Simulation summary

According to PBEsol, AgCuGa$_{2}$Se$_{4}$ (space group I-4) has a Hill shear modulus of 24.18 GPa, an aggregate Young's modulus Y (VRH) of 64.58 GPa, an elastic constant C$_{11}$ of 86.59 GPa, an elastic constant C$_{12}$ of 55.72 GPa, an elastic constant C$_{13}$ of 55.31 GPa and an elastic constant C$_{33}$ of 84.03 GPa. According to PET-MAD-S 1.6 (machine-learned potential), In$_{4}$NP$_{2}$As (space group Cm) has a Hill shear modulus of 32.81 GPa, an aggregate Young's modulus Y (VRH) of 85.58 GPa, a ν (Hill average) of 0.304, a Vickers hardness H$_{V}$ from an empirical formula of 4.954 GPa, a longitudinal sound speed in the polycrystalline material of 4.641 km/s and a transverse acoustic velocity v$_{T}$ in polycrystalline form of 2.462 km/s. According to MACE-MPA-0 (machine-learned potential), Au3Sn3BiSb2 (space group P1) has a Hill shear modulus of 10.54 GPa, an aggregate Young's modulus Y (VRH) of 29.60 GPa, a highest Γ-point phonon frequency of the simulation cell of 142.1 cm⁻¹, a mixing energy relative to AuSnSb and AuSnBi in the R3 structure of 0.108 meV atom⁻¹, a ν (Hill average) of 0.405 and a longitudinal sound speed in the polycrystalline material of 2.611 km/s. At the PET-MAD-S 1.6+D3(BJ) (machine-learned potential) level, Fr$_{2}$ScAgCl$_{6}$ (space group Fm-3m) shows a Hill shear modulus of 16.22 GPa, an aggregate Young's modulus Y (VRH) of 41.34 GPa, an elastic constant C$_{11}$ of 56.86 GPa, an elastic constant C$_{12}$ of 17.41 GPa, an elastic constant C$_{44}$ of 14.23 GPa and a ν (Hill average) of 0.275. According to PET-MAD-S 1.6 (machine-learned potential), Mg$_{2}$La$_{3}$In$_{4}$ (space group C2/m) has a Hill shear modulus of 34.40 GPa, an aggregate Young's modulus Y (VRH) of 83.92 GPa, a ν (Hill average) of 0.220, a longitudinal sound speed in the polycrystalline material of 3.963 km/s, a transverse acoustic velocity v$_{T}$ in polycrystalline form of 2.375 km/s and a Θ$_{D}$ (elastic) of 257.7 K. According to PBEsol, Al$_{3}$BAs$_{2}$P$_{2}$ (space group Cm) has a Hill shear modulus of 51.83 GPa, an aggregate Young's modulus Y (VRH) of 130.3 GPa, a highest Γ-point phonon frequency of the simulation cell of 630.4 cm⁻¹, a mixing energy relative to Al$_{3}$BAs$_{4}$ and Al$_{3}$BP$_{4}$ in the Cm structure of -5.976 meV atom⁻¹, a ν (Hill average) of 0.257 and a Vickers hardness H$_{V}$ from an empirical formula of 7.826 GPa. According to PET-OMAD-S (machine-learned potential), Lu4Te2SeS (space group P2/m) has a Hill shear modulus of 26.33 GPa, an aggregate Young's modulus Y (VRH) of 69.75 GPa, a highest Γ-point phonon frequency of the simulation cell of 312.3 cm⁻¹, a ν (Hill average) of 0.325, a longitudinal sound speed in the polycrystalline material of 3.289 km/s and a transverse acoustic velocity v$_{T}$ in polycrystalline form of 1.676 km/s. At the PET-MAD-S 1.6 (machine-learned potential) level, CuAg$_{3}$Pb$_{2}$Te$_{6}$ (space group P1) shows a Hill shear modulus of 7.63 GPa, an aggregate Young's modulus Y (VRH) of 21.52 GPa, a highest Γ-point phonon frequency of the simulation cell of 173.5 cm⁻¹, a mixing energy relative to Cu$_{2}$PbTe$_{3}$ and Ag$_{2}$PbTe$_{3}$ in the Imm2 structure of -0.790 meV atom⁻¹, a ν (Hill average) of 0.411 and a longitudinal sound speed in the polycrystalline material of 2.788 km/s.